Relaxed structures from a DFT study of MgCp2 adsorbed on Ge(100)-(2×1), with one OH and one H on each dimer, and every OH on the same side of the row

They can include metastable forms and reference structures, such as a clean host or a free molecule. Learned potentials proposed many of the starting structures, and made any amorphous part.

A slab (C10Ge56H34MgO4), relaxed in r2SCAN+rVV10 with the first 32 atoms held:
105
Lattice="11.3135 0 0 0 11.3135 0 0 0 32" pbc="T T F"
H 3.679 0.85 5.012
H 9.329 0.845 5
H 4.81 1.982 5.005
H 10.466 1.981 5.005
H 0.845 3.673 5
H 6.507 3.678 5.011
H 1.98 4.81 5.005
H 7.639 4.811 5.005
H 3.673 6.502 5
H 9.335 6.507 5.012
H 4.809 7.638 5.005
H 10.467 7.639 5.005
H 0.85 9.335 5.012
H 6.502 9.33 5
H 1.982 10.467 5.005
H 7.637 10.466 5.005
Ge 2.828 0 5.94
Ge 8.485 0 5.94
Ge 0 2.828 5.94
Ge 5.657 2.828 5.94
Ge 2.828 5.657 5.94
Ge 8.485 5.657 5.94
Ge 0 8.485 5.94
Ge 5.657 8.485 5.94
Ge 1.414 1.414 7.354
Ge 7.071 1.414 7.354
Ge 4.243 4.243 7.354
Ge 9.899 4.243 7.354
Ge 1.414 7.071 7.354
Ge 7.071 7.071 7.354
Ge 4.243 9.899 7.354
Ge 9.899 9.899 7.354
Ge 11.293 0.024 8.759
Ge 2.802 2.85 8.763
Ge 8.512 2.822 8.757
Ge 0.003 5.632 8.763
Ge 5.639 5.679 8.762
Ge 2.865 8.467 8.752
Ge 8.463 8.503 8.767
Ge 5.671 11.282 8.758
Ge 4.234 1.401 10.085
Ge 7.095 4.268 10.096
Ge 9.877 7.055 10.11
Ge 1.437 9.907 10.071
Ge 9.902 1.43 10.244
Ge 1.393 4.236 10.252
Ge 4.253 7.076 10.252
Ge 7.061 9.89 10.257
Ge 5.71 2.789 11.402
Ge 0.057 8.446 11.4
Ge 2.812 0.011 11.482
Ge 8.45 5.685 11.545
Ge 8.488 0.009 11.674
Ge 11.29 2.839 11.739
Ge 2.817 5.66 11.674
Ge 5.657 8.478 11.744
Ge 4.333 4.141 12.864
Ge 10.02 9.82 12.858
Ge 7.015 1.482 13.014
Ge 1.355 7.133 13.016
Ge 4.153 9.969 13.013
Ge 1.451 1.341 13.059
Ge 9.803 4.33 13.067
Ge 7.12 7.036 13.164
Ge 3.42 2.297 14.162
Ge 0.492 10.736 14.249
Ge 5.157 0.496 14.257
Ge 7.94 3.338 14.324
Ge 6.087 5.062 14.288
Ge 10.807 6.191 14.3
Ge 9.121 8.058 14.253
Ge 2.309 8.995 14.282
H 5.895 8.333 15.41
H 5.507 0.173 15.717
H 11.191 5.852 15.749
H 2.698 8.612 15.719
H 8.287 2.95 15.768
O 3.238 3.089 15.782
O 9.131 8.969 15.804
O 5.227 5.211 15.925
O 11.224 11.138 15.887
H 4.539 4.514 15.969
H 10.512 10.516 16.115
H 7.648 6.459 16.331
H 2.763 2.573 16.442
C 6.15 8.133 16.443
H 8.523 8.575 16.456
H 2.244 5.217 16.713
C 7.092 7.177 16.921
H 4.881 9.596 17.54
C 2.717 5.537 17.63
Mg 4.909 6.481 17.587
C 5.62 8.809 17.567
H 2.002 7.636 17.859
C 2.596 6.813 18.231
H 3.851 3.721 18.282
C 7.121 7.262 18.334
C 3.562 4.747 18.453
C 6.22 8.274 18.726
H 7.733 6.662 18.991
C 3.354 6.81 19.423
C 3.958 5.54 19.559
H 6.011 8.572 19.742
H 3.467 7.641 20.103
H 4.593 5.221 20.373

A slab (C10Ge56H34MgO4), relaxed in r2SCAN+rVV10 with the first 32 atoms held:
105
Lattice="11.3135 0 0 0 11.3135 0 0 0 32" pbc="T T F"
H 3.679 0.85 5.012
H 9.329 0.845 5
H 4.81 1.982 5.005
H 10.466 1.981 5.005
H 0.845 3.673 5
H 6.507 3.678 5.011
H 1.98 4.81 5.005
H 7.639 4.811 5.005
H 3.673 6.502 5
H 9.335 6.507 5.012
H 4.809 7.638 5.005
H 10.467 7.639 5.005
H 0.85 9.335 5.012
H 6.502 9.33 5
H 1.982 10.467 5.005
H 7.637 10.466 5.005
Ge 2.828 0 5.94
Ge 8.485 0 5.94
Ge 0 2.828 5.94
Ge 5.657 2.828 5.94
Ge 2.828 5.657 5.94
Ge 8.485 5.657 5.94
Ge 0 8.485 5.94
Ge 5.657 8.485 5.94
Ge 1.414 1.414 7.354
Ge 7.071 1.414 7.354
Ge 4.243 4.243 7.354
Ge 9.899 4.243 7.354
Ge 1.414 7.071 7.354
Ge 7.071 7.071 7.354
Ge 4.243 9.899 7.354
Ge 9.899 9.899 7.354
Ge 11.29 0.02 8.76
Ge 8.49 2.803 8.765
Ge 2.812 2.851 8.762
Ge 0.036 5.64 8.754
Ge 5.635 5.672 8.764
Ge 2.843 8.452 8.76
Ge 8.464 8.511 8.759
Ge 5.682 11.308 8.759
Ge 4.265 1.44 10.102
Ge 7.047 4.226 10.111
Ge 9.92 7.082 10.072
Ge 1.404 9.885 10.085
Ge 9.888 1.409 10.248
Ge 7.073 9.914 10.244
Ge 1.431 4.253 10.252
Ge 4.23 7.051 10.255
Ge 8.535 5.623 11.399
Ge 2.874 11.276 11.406
Ge 11.296 8.498 11.485
Ge 5.619 2.86 11.553
Ge 8.473 0.01 11.728
Ge 0 2.836 11.67
Ge 5.655 8.482 11.664
Ge 2.83 5.647 11.76
Ge 1.508 1.32 12.879
Ge 7.183 6.992 12.864
Ge 9.849 4.313 13
Ge 1.323 7.149 13.023
Ge 4.182 9.948 12.998
Ge 6.998 1.502 13.052
Ge 9.937 9.829 13.061
Ge 4.29 4.2 13.193
Ge 8.968 7.915 14.248
Ge 0.573 10.81 14.183
Ge 5.154 0.465 14.286
Ge 3.315 2.172 14.288
Ge 8.005 3.364 14.287
Ge 6.301 5.22 14.261
Ge 10.784 6.174 14.281
Ge 2.319 8.998 14.27
H 5.472 0.091 15.743
H 8.4 3.019 15.73
H 11.151 5.787 15.722
H 2.685 8.652 15.722
O 0.321 0.341 15.77
O 6.249 6.125 15.814
H 5.612 2.955 15.92
O 8.373 8.312 15.882
H 1.803 1.602 15.996
O 2.595 2.18 15.995
H 7.668 7.682 16.11
H 3.636 4.769 16.339
H 5.842 5.585 16.515
H 0.101 11.064 16.5
C 5.27 3.329 16.875
C 4.249 4.297 17.095
H 2.353 10.706 17.201
Mg 3.479 2.174 17.91
C 5.778 2.935 18.137
C 2.502 11.304 18.088
H 0.612 1.183 18.261
H 6.567 2.217 18.305
C 4.125 4.479 18.491
C 1.594 0.932 18.637
H 4.534 10.671 18.745
C 3.662 11.292 18.897
H 3.435 5.15 18.982
C 5.073 3.647 19.127
C 2.196 1.491 19.793
C 3.467 0.896 19.954
H 5.22 3.561 20.193
H 1.75 2.227 20.446
H 4.174 1.115 20.739

A slab (C10Ge56H34MgO4), relaxed in r2SCAN+rVV10 with the first 32 atoms held:
105
Lattice="11.3135 0 0 0 11.3135 0 0 0 32" pbc="T T F"
H 3.679 0.85 5.012
H 9.329 0.845 5
H 4.81 1.982 5.005
H 10.466 1.981 5.005
H 0.845 3.673 5
H 6.507 3.678 5.011
H 1.98 4.81 5.005
H 7.639 4.811 5.005
H 3.673 6.502 5
H 9.335 6.507 5.012
H 4.809 7.638 5.005
H 10.467 7.639 5.005
H 0.85 9.335 5.012
H 6.502 9.33 5
H 1.982 10.467 5.005
H 7.637 10.466 5.005
Ge 2.828 0 5.94
Ge 8.485 0 5.94
Ge 0 2.828 5.94
Ge 5.657 2.828 5.94
Ge 2.828 5.657 5.94
Ge 8.485 5.657 5.94
Ge 0 8.485 5.94
Ge 5.657 8.485 5.94
Ge 1.414 1.414 7.354
Ge 7.071 1.414 7.354
Ge 4.243 4.243 7.354
Ge 9.899 4.243 7.354
Ge 1.414 7.071 7.354
Ge 7.071 7.071 7.354
Ge 4.243 9.899 7.354
Ge 9.899 9.899 7.354
Ge 11.289 0.02 8.76
Ge 8.489 2.804 8.765
Ge 2.812 2.851 8.762
Ge 0.035 5.64 8.754
Ge 5.634 5.672 8.764
Ge 2.843 8.451 8.76
Ge 8.464 8.511 8.759
Ge 5.682 11.308 8.759
Ge 4.264 1.439 10.102
Ge 7.045 4.225 10.111
Ge 9.918 7.081 10.072
Ge 1.403 9.884 10.084
Ge 9.887 1.408 10.248
Ge 7.071 9.914 10.243
Ge 1.429 4.252 10.252
Ge 4.229 7.05 10.255
Ge 8.533 5.622 11.4
Ge 2.873 11.274 11.405
Ge 11.295 8.497 11.484
Ge 5.617 2.859 11.553
Ge 8.471 0.009 11.728
Ge 11.311 2.836 11.67
Ge 5.654 8.481 11.664
Ge 2.828 5.646 11.76
Ge 1.505 1.318 12.877
Ge 7.18 6.99 12.866
Ge 9.846 4.312 13
Ge 1.32 7.148 13.022
Ge 4.18 9.946 12.999
Ge 6.995 1.501 13.052
Ge 9.934 9.827 13.059
Ge 4.287 4.198 13.193
Ge 8.965 7.913 14.248
Ge 0.568 10.809 14.18
Ge 5.151 0.464 14.286
Ge 3.31 2.169 14.287
Ge 8.002 3.362 14.287
Ge 6.297 5.217 14.26
Ge 10.782 6.173 14.281
Ge 2.316 8.998 14.27
H 5.468 0.091 15.743
H 8.396 3.017 15.73
H 11.149 5.786 15.722
H 2.682 8.649 15.721
O 0.308 0.344 15.764
O 6.24 6.116 15.816
H 5.603 2.964 15.919
O 8.371 8.312 15.883
H 1.792 1.599 15.989
O 2.585 2.175 15.991
H 7.667 7.682 16.112
H 3.622 4.769 16.355
H 5.834 5.573 16.516
H 0.091 11.067 16.495
C 5.256 3.324 16.878
C 4.233 4.287 17.107
H 2.333 10.693 17.166
Mg 3.468 2.148 17.905
C 5.759 2.911 18.136
C 2.488 11.278 18.061
H 0.603 1.161 18.258
H 6.55 2.192 18.296
C 4.103 4.448 18.505
C 1.585 0.901 18.626
H 4.52 10.628 18.701
C 3.651 11.25 18.865
H 3.41 5.11 19.003
C 5.049 3.608 19.134
C 2.194 1.441 19.788
C 3.463 0.839 19.936
H 5.193 3.506 20.198
H 1.753 2.169 20.453
H 4.174 1.045 20.721

A slab (C10Ge56H34MgO4), relaxed in r2SCAN+rVV10 with the first 32 atoms held:
105
Lattice="11.3135 0 0 0 11.3135 0 0 0 32" pbc="T T F"
H 3.679 0.85 5.012
H 9.329 0.845 5
H 4.81 1.982 5.005
H 10.466 1.981 5.005
H 0.845 3.673 5
H 6.507 3.678 5.011
H 1.98 4.81 5.005
H 7.639 4.811 5.005
H 3.673 6.502 5
H 9.335 6.507 5.012
H 4.809 7.638 5.005
H 10.467 7.639 5.005
H 0.85 9.335 5.012
H 6.502 9.33 5
H 1.982 10.467 5.005
H 7.637 10.466 5.005
Ge 2.828 0 5.94
Ge 8.485 0 5.94
Ge 0 2.828 5.94
Ge 5.657 2.828 5.94
Ge 2.828 5.657 5.94
Ge 8.485 5.657 5.94
Ge 0 8.485 5.94
Ge 5.657 8.485 5.94
Ge 1.414 1.414 7.354
Ge 7.071 1.414 7.354
Ge 4.243 4.243 7.354
Ge 9.899 4.243 7.354
Ge 1.414 7.071 7.354
Ge 7.071 7.071 7.354
Ge 4.243 9.899 7.354
Ge 9.899 9.899 7.354
Ge 11.29 0.02 8.76
Ge 8.489 2.803 8.765
Ge 2.812 2.851 8.762
Ge 0.036 5.64 8.754
Ge 5.635 5.672 8.764
Ge 2.843 8.452 8.76
Ge 8.464 8.511 8.759
Ge 5.682 11.308 8.759
Ge 4.265 1.44 10.102
Ge 7.047 4.226 10.111
Ge 9.92 7.082 10.072
Ge 1.404 9.885 10.085
Ge 9.888 1.409 10.248
Ge 7.073 9.914 10.244
Ge 1.431 4.253 10.252
Ge 4.231 7.051 10.255
Ge 8.535 5.623 11.399
Ge 2.874 11.275 11.406
Ge 11.296 8.499 11.485
Ge 5.619 2.86 11.553
Ge 8.474 0.01 11.728
Ge 0 2.836 11.671
Ge 5.655 8.482 11.664
Ge 2.83 5.647 11.759
Ge 1.508 1.32 12.88
Ge 7.183 6.992 12.864
Ge 9.849 4.314 12.999
Ge 1.323 7.149 13.022
Ge 4.183 9.948 12.999
Ge 6.998 1.502 13.052
Ge 9.938 9.83 13.062
Ge 4.29 4.2 13.193
Ge 8.968 7.915 14.248
Ge 0.574 10.81 14.184
Ge 5.155 0.466 14.287
Ge 3.316 2.172 14.288
Ge 8.005 3.365 14.286
Ge 6.301 5.22 14.26
Ge 10.784 6.175 14.281
Ge 2.319 8.998 14.27
H 5.473 0.093 15.744
H 8.4 3.018 15.729
H 11.151 5.787 15.722
H 2.685 8.648 15.721
O 0.321 0.341 15.771
O 6.246 6.123 15.814
H 5.618 2.975 15.924
O 8.373 8.312 15.883
H 1.805 1.602 15.996
O 2.596 2.181 15.995
H 7.669 7.681 16.111
H 3.627 4.77 16.352
H 5.841 5.582 16.515
H 0.101 11.063 16.501
C 5.271 3.338 16.881
C 4.242 4.296 17.106
H 2.375 10.694 17.155
Mg 3.494 2.154 17.904
C 5.779 2.937 18.141
C 2.536 11.274 18.052
H 0.642 1.138 18.282
H 6.574 2.224 18.305
C 4.112 4.464 18.503
C 1.632 0.885 18.636
H 4.581 10.637 18.662
C 3.709 11.25 18.841
H 3.415 5.124 18.998
C 5.065 3.634 19.135
C 2.25 1.421 19.794
C 3.526 0.829 19.922
H 5.209 3.539 20.2
H 1.812 2.14 20.47
H 4.246 1.036 20.699

A slab (C10Ge56H34MgO4), relaxed in r2SCAN+rVV10 with the first 32 atoms held:
105
Lattice="11.3135 0 0 0 11.3135 0 0 0 32" pbc="T T F"
H 3.679 0.85 5.012
H 9.329 0.845 5
H 4.81 1.982 5.005
H 10.466 1.981 5.005
H 0.845 3.673 5
H 6.507 3.678 5.011
H 1.98 4.81 5.005
H 7.639 4.811 5.005
H 3.673 6.502 5
H 9.335 6.507 5.012
H 4.809 7.638 5.005
H 10.467 7.639 5.005
H 0.85 9.335 5.012
H 6.502 9.33 5
H 1.982 10.467 5.005
H 7.637 10.466 5.005
Ge 2.828 0 5.94
Ge 8.485 0 5.94
Ge 0 2.828 5.94
Ge 5.657 2.828 5.94
Ge 2.828 5.657 5.94
Ge 8.485 5.657 5.94
Ge 0 8.485 5.94
Ge 5.657 8.485 5.94
Ge 1.414 1.414 7.354
Ge 7.071 1.414 7.354
Ge 4.243 4.243 7.354
Ge 9.899 4.243 7.354
Ge 1.414 7.071 7.354
Ge 7.071 7.071 7.354
Ge 4.243 9.899 7.354
Ge 9.899 9.899 7.354
Ge 11.29 0.022 8.76
Ge 8.492 2.818 8.761
Ge 2.807 2.85 8.76
Ge 0.017 5.642 8.762
Ge 5.637 5.678 8.765
Ge 2.857 8.454 8.753
Ge 8.465 8.505 8.764
Ge 5.684 11.289 8.758
Ge 4.253 1.416 10.08
Ge 7.066 4.252 10.112
Ge 9.896 7.072 10.102
Ge 1.42 9.887 10.069
Ge 9.884 1.42 10.238
Ge 1.415 4.251 10.248
Ge 4.25 7.072 10.259
Ge 7.069 9.892 10.258
Ge 2.86 11.278 11.417
Ge 5.644 2.828 11.475
Ge 8.481 5.668 11.485
Ge 0.015 8.488 11.454
Ge 8.479 0.006 11.703
Ge 11.293 2.842 11.682
Ge 2.83 5.662 11.715
Ge 5.667 8.473 11.73
Ge 1.484 1.322 12.894
Ge 6.993 1.491 13.018
Ge 4.301 4.171 13.039
Ge 9.83 4.326 13.025
Ge 1.344 7.149 13.016
Ge 9.973 9.831 12.989
Ge 4.179 9.967 13.019
Ge 7.153 7.007 13.062
Ge 3.294 2.263 14.216
Ge 0.556 10.807 14.203
Ge 5.116 0.539 14.264
Ge 7.99 3.324 14.294
Ge 6.218 5.083 14.274
Ge 10.811 6.18 14.291
Ge 9.059 7.971 14.286
Ge 2.315 9.01 14.273
H 5.455 0.219 15.736
H 8.366 2.935 15.73
H 11.194 5.805 15.732
H 2.681 8.662 15.728
O 0.262 0.207 15.837
O 2.672 2.618 15.871
H 4.916 6.365 15.919
O 8.739 8.504 15.948
H 7.75 8.717 16.021
H 5.854 9.631 15.986
H 1.934 2.026 16.074
C 5.65 5.594 16.181
O 6.183 8.744 16.151
H 11.037 10.943 16.39
H 4.221 3.896 16.619
H 7.623 6.699 16.592
C 5.171 4.37 16.825
C 6.916 5.929 16.887
C 6.104 3.959 17.734
Mg 5.658 7.828 17.709
C 7.175 4.908 17.765
H 2.655 7.462 18.128
H 6.045 3.064 18.338
H 8.075 4.814 18.358
H 3.598 9.953 18.492
C 3.541 7.731 18.684
C 4.031 9.046 18.888
H 4.284 5.759 19.418
C 4.397 6.832 19.37
C 5.192 8.961 19.693
C 5.421 7.591 19.991
H 5.792 9.793 20.033
H 6.218 7.2 20.606

A slab (C10Ge56H34MgO4), relaxed in r2SCAN+rVV10 with the first 32 atoms held:
105
Lattice="11.3135 0 0 0 11.3135 0 0 0 32" pbc="T T F"
H 3.679 0.85 5.012
H 9.329 0.845 5
H 4.81 1.982 5.005
H 10.466 1.981 5.005
H 0.845 3.673 5
H 6.507 3.678 5.011
H 1.98 4.81 5.005
H 7.639 4.811 5.005
H 3.673 6.502 5
H 9.335 6.507 5.012
H 4.809 7.638 5.005
H 10.467 7.639 5.005
H 0.85 9.335 5.012
H 6.502 9.33 5
H 1.982 10.467 5.005
H 7.637 10.466 5.005
Ge 2.828 0 5.94
Ge 8.485 0 5.94
Ge 0 2.828 5.94
Ge 5.657 2.828 5.94
Ge 2.828 5.657 5.94
Ge 8.485 5.657 5.94
Ge 0 8.485 5.94
Ge 5.657 8.485 5.94
Ge 1.414 1.414 7.354
Ge 7.071 1.414 7.354
Ge 4.243 4.243 7.354
Ge 9.899 4.243 7.354
Ge 1.414 7.071 7.354
Ge 7.071 7.071 7.354
Ge 4.243 9.899 7.354
Ge 9.899 9.899 7.354
Ge 11.293 0.021 8.756
Ge 8.515 2.815 8.762
Ge 2.809 2.852 8.758
Ge 0.012 5.633 8.765
Ge 5.634 5.676 8.758
Ge 2.854 8.473 8.764
Ge 8.464 8.505 8.757
Ge 5.67 11.284 8.761
Ge 4.235 1.409 10.087
Ge 7.079 4.255 10.09
Ge 9.886 7.069 10.097
Ge 1.422 9.917 10.094
Ge 9.917 1.421 10.249
Ge 1.418 4.243 10.249
Ge 4.244 7.067 10.25
Ge 7.06 9.88 10.248
Ge 5.694 2.794 11.429
Ge 0.035 8.457 11.433
Ge 2.802 0.041 11.487
Ge 8.448 5.689 11.493
Ge 0.021 2.834 11.722
Ge 2.829 5.658 11.706
Ge 5.647 8.466 11.726
Ge 8.49 11.303 11.664
Ge 4.339 4.141 12.94
Ge 9.989 9.821 12.915
Ge 7.029 1.454 12.996
Ge 9.826 4.331 12.971
Ge 1.355 7.146 13.037
Ge 4.145 9.973 12.974
Ge 1.484 1.374 13.115
Ge 7.107 7.004 13.127
Ge 5.19 0.446 14.25
Ge 9.075 7.994 14.236
Ge 3.491 2.276 14.272
Ge 8.04 3.291 14.25
Ge 6.206 4.987 14.268
Ge 10.785 6.165 14.262
Ge 2.303 9.038 14.276
Ge 0.484 10.765 14.259
H 8.488 2.954 15.672
H 11.073 5.797 15.722
H 2.689 8.739 15.727
H 5.532 11.309 15.67
H 1.968 6.545 15.837
O 8.888 8.747 15.867
O 11.238 11.19 15.901
O 3.445 2.844 16.013
O 5.663 5.049 16.018
H 2.738 3.508 16.2
H 4.993 5.754 16.208
H 10.555 10.569 16.191
H 6.978 1.504 16.576
H 8.659 8.116 16.557
C 2.449 6.087 16.687
H 4.137 7.481 17.105
H 1.094 4.384 17.162
C 3.612 6.558 17.324
Mg 4.875 3.614 17.359
C 2.009 4.931 17.354
C 6.532 1.942 17.456
H 4.804 0.588 17.878
H 7.901 3.647 17.916
C 5.412 1.434 18.164
C 7.04 3.05 18.183
C 2.913 4.672 18.417
C 3.904 5.681 18.399
H 4.683 5.818 19.137
H 2.795 3.912 19.177
C 5.224 2.233 19.311
C 6.229 3.231 19.323
H 4.453 2.1 20.055
H 6.359 3.991 20.079

A slab (C10Ge56H34MgO4), relaxed in r2SCAN+rVV10 with the first 32 atoms held:
105
Lattice="11.3135 0 0 0 11.3135 0 0 0 32" pbc="T T F"
H 3.679 0.85 5.012
H 9.329 0.845 5
H 4.81 1.982 5.005
H 10.466 1.981 5.005
H 0.845 3.673 5
H 6.507 3.678 5.011
H 1.98 4.81 5.005
H 7.639 4.811 5.005
H 3.673 6.502 5
H 9.335 6.507 5.012
H 4.809 7.638 5.005
H 10.467 7.639 5.005
H 0.85 9.335 5.012
H 6.502 9.33 5
H 1.982 10.467 5.005
H 7.637 10.466 5.005
Ge 2.828 0 5.94
Ge 8.485 0 5.94
Ge 0 2.828 5.94
Ge 5.657 2.828 5.94
Ge 2.828 5.657 5.94
Ge 8.485 5.657 5.94
Ge 0 8.485 5.94
Ge 5.657 8.485 5.94
Ge 1.414 1.414 7.354
Ge 7.071 1.414 7.354
Ge 4.243 4.243 7.354
Ge 9.899 4.243 7.354
Ge 1.414 7.071 7.354
Ge 7.071 7.071 7.354
Ge 4.243 9.899 7.354
Ge 9.899 9.899 7.354
Ge 11.298 0.028 8.756
Ge 8.514 2.821 8.762
Ge 2.804 2.851 8.765
Ge 0.011 5.632 8.767
Ge 5.638 5.673 8.761
Ge 2.854 8.464 8.756
Ge 8.461 8.502 8.759
Ge 5.671 11.286 8.757
Ge 4.234 1.402 10.087
Ge 7.089 4.261 10.102
Ge 9.881 7.062 10.1
Ge 1.425 9.908 10.077
Ge 9.928 1.443 10.245
Ge 4.23 7.052 10.246
Ge 7.059 9.886 10.244
Ge 1.408 4.24 10.263
Ge 5.686 2.801 11.421
Ge 0.021 8.473 11.414
Ge 2.818 0.002 11.479
Ge 8.467 5.681 11.524
Ge 8.503 0.013 11.636
Ge 2.806 5.658 11.724
Ge 5.634 8.458 11.7
Ge 0.013 2.846 11.763
Ge 9.981 9.846 12.889
Ge 7.044 1.463 12.961
Ge 4.312 4.11 12.953
Ge 1.309 7.167 13.029
Ge 4.157 9.937 12.989
Ge 1.507 1.335 13.087
Ge 9.837 4.363 13.072
Ge 7.104 7.039 13.098
H 1.463 4.152 14.025
Ge 5.259 0.404 14.222
Ge 3.53 2.171 14.241
Ge 6.178 5.025 14.203
Ge 9.062 8.034 14.21
Ge 7.996 3.3 14.267
Ge 2.296 9.013 14.285
Ge 0.485 10.755 14.251
Ge 10.789 6.23 14.36
C 1.522 4.364 15.083
H 3.002 6.027 15.172
H 5.63 0.059 15.67
H 8.295 2.946 15.733
C 2.359 5.322 15.681
H 2.671 8.636 15.726
O 8.841 8.831 15.831
O 5.509 5.168 15.94
H 10.947 6.108 15.882
O 11.203 11.182 15.887
H 0.12 2.862 15.968
O 3.463 2.458 16.059
C 0.835 3.665 16.106
H 10.481 10.581 16.124
H 2.513 2.631 16.273
H 8.778 8.19 16.547
H 6.228 5.255 16.586
Mg 4.244 4.021 17.125
C 2.18 5.238 17.083
C 1.23 4.211 17.336
H 2.561 5.941 17.816
H 6.713 2.178 17.86
C 6.037 2.869 18.343
H 0.868 3.91 18.308
H 7.205 4.768 18.372
C 6.284 4.241 18.593
H 4.303 1.579 18.874
C 4.774 2.55 18.892
C 5.16 4.779 19.264
C 4.229 3.73 19.457
H 5.052 5.796 19.611
H 3.279 3.81 19.963
